DFT results

| Crystal | Symmetry | Case | Method | Remark | Formation enthalpy [eV per atom] |
|---|---|---|---|---|---|
| triclinic Mg2Hg4S2TeSe3 | P1, #1 | - | PBEsol | - | -0.52 |
| rhombohedral Cs5CuSb2 | R-3m, #166 | - | PBEsol | - | -0.36 |
| rhombohedral Sc3InS6 | R3, #146 | - | HSE06 | - | -1.76 |
| monoclinic La6PtSe5 | C2/m, #12 | - | PET-OMat-S (machine-learned potential) | - | -1.85 |
| tetragonal Hf5Se4 | I4/m, #87 | - | HSE06 | doubtful: it includes the strain energy of another functional's geometry | -1.05 |
| orthorhombic Mg2Rh3Si | Cmmm, #65 | - | HSE06 | doubtful: it includes the strain energy of another functional's geometry | -0.94 |
| HgZnSe2 | Pna21 | - | BLYP+D3 | doubtful: it includes the strain energy of another functional's geometry | -0.47 |
| tetragonal Pd7CuAs2 | I4/mmm, #139 | - | HSE06 | doubtful: it includes the strain energy of another functional's geometry | -0.42 |
| rhombohedral Mn3NiSe6 | R-3, #148 | - | MACE-MPA-0 (machine-learned potential) | - | -0.45 |
| tetragonal Co2Pt3 | I4/mmm, #139 | - | PBEsol | - | -0.08 |
| monoclinic Ga2AlAsTe2S | Cm, #8 | - | vdW-DF-cx | doubtful: it includes the strain energy of another functional's geometry | -0.46 |
| orthorhombic Cu3NiTe2Se2 | Cmm2, #35 | - | HSE06 | - | -0.10 |
| monoclinic TaNbWMo3 | P21/m, #11 | - | HSE06 | doubtful: it includes the strain energy of another functional's geometry | -0.11 |
| Ca2Mg3Ga | R-3m | - | r²SCAN+SOC | doubtful: it includes the strain energy of another functional's geometry | -0.22 |
| TiVS3 | P21/m | - | HSE06 | doubtful: it includes the strain energy of another functional's geometry | -1.31 |
| orthorhombic NbGeTe4 | Cmc21, #36 | freestanding sheet, 1 ML | PET-OMAD-S (machine-learned potential) | doubtful: it includes the strain energy of another functional's geometry | -0.23 |